{"compound": "amorphous ZrO2 between Pt(111) electrodes", "system": "Zr atom (bonded to 6 O at 1.99 to 2.43 Å and 1 Pt at 3.26 Å; 2.9 Å into the amorphous ZrO2 from the electrode's outer plane) in a stack", "method": "PBEsol ΔSCF on r2SCAN geometries", "remark": "atoms' shifts narrowly missed their lab check; one small model of the interface; the shift's zero is unsure by a few tenths of an eV", "Zr 3d core-level shift with respect to the mean binding energy in a-ZrO2 3–5.5 Å from the metal [eV]": -0.37, "Zr 3d core-level shift in the initial-state approximation with respect to the mean line in the amorphous ZrO2 between 3 and 5.5 Å from the metal [eV]": -0.20, "final-state term of ΔE_B(Zr 3d) relative to the mean line 3–5.5 Å from the metal in a-ZrO2 [eV]": -0.17}
{"compound": "orthorhombic Hf0.5Zr0.5O2 between TiN(111) electrodes", "system": "Zr atom (bonded to 4 O at 2.18 to 2.74 Å, 1 N at 2.19 Å and 1 Al at 3.12 Å; bonded to the added Al; 2.5 Å into the orthorhombic Hf0.5Zr0.5O2 from the electrode's outer plane that the polarization points towards) at Al on Ti's site (in the electrode's outer plane that the polarization points towards) in a stack", "method": "r2SCAN ΔSCF", "remark": "atoms' shifts narrowly missed their lab check; one small model of the interface; includes a wider rearrangement of the stack; atoms move off their sites; the stack's own moments are left out; without the defect, a final state screened by an electron from the metal, up to 1 eV under the poorly screened one; a final state screened by an electron from the metal, up to 1 eV under the poorly screened one", "Zr 3d core-level shift (CLS) referenced to the same atom in the defect-free cell [eV]": -0.27}
{"compound": "HfZrO4", "space_group": "Pc", "system": "interstitial H, polar orthorhombic phase, Hf and Zr in alternate (001) planes, charge +1, atom: Zr with 7 O at 2.02 to 2.32 Å, 4.3 Å from the defect", "method": "HSE06 ΔSCF on r2SCAN geometries", "remark": "such values missed their lab check, which had only other elements", "ΔE_B(Zr 3d) relative to the perfect crystal [eV]": 0.18}
{"compound": "orthorhombic Hf0.5Zr0.5O2(100) on amorphous SiO2", "system": "Zr atom (bonded to 6 O at 2.01 to 2.36 Å; 2.2 Å from the defect's centre; 3.7 Å into the orthorhombic Hf0.5Zr0.5O2 from the interface) at an O vacancy (charge 0; 1.8 Å into the orthorhombic Hf0.5Zr0.5O2 from the interface) in a stack", "method": "r2SCAN ΔSCF on HSE06 geometries", "remark": "atoms' shifts narrowly missed their lab check; one small model of the interface; the alloy is an ordered stand-in", "core-level Zr 3d binding-energy shift (relative to the mean line inside the orthorhombic Hf0.5Zr0.5O2 without the defect) [eV]": -1.09}
{"compound": "monoclinic zirconia", "system": "chlorine–carbon defect pair (Cl_O–C_O), charge -1, on the O site with 4 Zr at 2.15 to 2.27 Å and the O site with 3 Zr at 2.05 to 2.16 Å, atom: Zr with 5 O at 2.12 to 2.22 Å, 1 C at 2.19 Å and 1 Cl at 2.43 Å, 2.2 Å from the defect", "method": "HSE06 ΔSCF on r2SCAN geometries", "remark": "such values missed their lab check, which had only other elements", "ΔE_B(Zr 3d) relative to the perfect crystal [eV]": -1.29}
{"compound": "amorphous ZrO2 on amorphous Al2O3", "system": "Zr atom (bonded to 6 O at 1.99 to 2.61 Å; 2.2 Å from the defect's centre; 0.6 Å into the amorphous ZrO2 from the interface) at an O vacancy (charge +2; 0.3 Å into the amorphous Al2O3 from the interface) in a stack", "method": "PBEsol ΔSCF on HSE06 geometries", "remark": "atoms' shifts narrowly missed their lab check; one small model of the interface; includes a wider rearrangement of the stack; atoms move off their sites; the defect has rebonded away from its first site; not converged with the cell's size", "Zr 3d core-level shift (CLS) referenced to the same atom in the defect-free cell [eV]": 0.52, "initial-state contribution to the Zr 3d core-level shift relative to the same atom without the defect [eV]": 0.56}
{"compound": "amorphous Al2O3 with an orthorhombic Hf0.5Zr0.5O2(100) overlayer", "system": "Zr atom (bonded to 7 O at 2.04 to 2.33 Å; 6.4 Å into the orthorhombic Hf0.5Zr0.5O2 from the interface) in a stack", "method": "r2SCAN ΔSCF on HSE06 geometries", "remark": "atoms' shifts narrowly missed their lab check; one small model of the interface; the alloy is an ordered stand-in", "Zr 3d core-level shift relative to the mean binding energy inside orthorhombic Hf0.5Zr0.5O2 [eV]": 0.03}
{"compound": "zircon-type ZrSiO4", "system": "zirconium vacancy (V_Zr), charge -4, atom: Zr with 8 O at 1.97 to 2.45 Å, 3.5 Å from the defect", "method": "r2SCAN ΔSCF", "remark": "such values missed their lab check, which had only other elements", "ΔE_B(Zr 3d) relative to the perfect crystal [eV]": -1.40, "initial-state contribution to the Zr 3d core-level shift relative to the perfect crystal [eV]": -1.48, "final-state contribution to the Zr 3d core-level shift relative to the perfect crystal [eV]": 0.08}
{"compound": "amorphous ZrO2 between TiN(001) electrodes with 5.2 more O per nm²", "system": "Zr atom (bonded to 6 O at 2.07 to 2.24 Å and 1 N at 2.71 Å; 2.7 Å into the amorphous ZrO2 from the electrode's outer plane) in a stack", "method": "PBEsol ΔSCF on r2SCAN geometries", "remark": "atoms' shifts narrowly missed their lab check; one small model of the interface; the shift's zero is unsure by a few tenths of an eV", "Zr 3d core-level shift with respect to the mean binding energy in a-ZrO2 3–5.5 Å from the metal [eV]": 0.15, "Zr 3d core-level shift in the initial-state approximation with respect to the mean line in the amorphous ZrO2 between 3 and 5.5 Å from the metal [eV]": 0.27, "final-state term of ΔE_B(Zr 3d) relative to the mean line 3–5.5 Å from the metal in a-ZrO2 [eV]": -0.12}